Y2Ni2CGe2 (C2/m) by PBEsol => average volume per atom 15.8 Å³/atom